Calculated properties

* β-Ga1.25Al0.75O3/β-Ga0.75Al1.25O3 interface, strained to β-Al1.5Ga0.5O3 (−201): a dielectric-dependent hybrid + spin-orbit coupling CBM of β-Ga0.75Al1.25O3 relative to β-Ga1.25Al0.75O3 0.491 eV, calculated bandgap of β-Ga1.25Al0.75O3 6.10 eV, calculated bandgap of β-Ga0.75Al1.25O3 6.75 eV
* InP/Cd0.5Hg0.5S interface, strained to InP (110): HSE06 + spin-orbit coupling (remark: this method failed a lab check: barrier for electrons) CBM of Cd0.5Hg0.5S relative to InP -0.638 eV
* β-In2S3(001)/α-CdP2(100): r2SCAN+rVV10 work of interfacial separation 0.534 J/m2, minimum atom–atom distance between film and substrate 2.60 angstrom, interface dipole 0.321 eV
* hexagonal MoTe2(0001) on top of cubic LiCl(100): r2SCAN+rVV10 with HSE06 band edges VBM of MoTe2 relative to LiCl 2.69 eV, CBM of MoTe2 relative to LiCl -4.00 eV
* Cd0.6875Zn0.3125Te/Zn0.3125Cd0.5Mg0.1875S0.25Te0.75 interface, strained to Zn0.375Cd0.625Te (001): HSE06 + spin-orbit coupling CBM of Zn0.3125Cd0.5Mg0.1875S0.25Te0.75 relative to Cd0.6875Zn0.3125Te -0.153 eV, VBM of Cd0.6875Zn0.3125Te relative to Zn0.3125Cd0.5Mg0.1875S0.25Te0.75 0.177 eV, calculated bandgap of Cd0.6875Zn0.3125Te 1.40 eV, calculated bandgap of Zn0.3125Cd0.5Mg0.1875S0.25Te0.75 1.43 eV
* C2/c Ba2ZnO3(001) on C2/m Al2O3(100): r2SCAN+rVV10 with HSE06 band edges VBM of Ba2ZnO3 relative to Al2O3 0.857 eV, CBM of Ba2ZnO3 relative to Al2O3 -1.31 eV
* orthorhombic ZrGe2(010)/tetragonal SrMoO4(001): r2SCAN+rVV10 (remark: this method failed a lab check: work of separation) work of interfacial separation 1.47 J/m2
* tetragonal InGaAs2(100) [zincblende (110)]/tetragonal LaCuOS(102): r2SCAN+rVV10 work of interfacial separation 0.888 J/m2, minimum atom–atom distance between film and substrate 2.20 angstrom, interface dipole 0.968 eV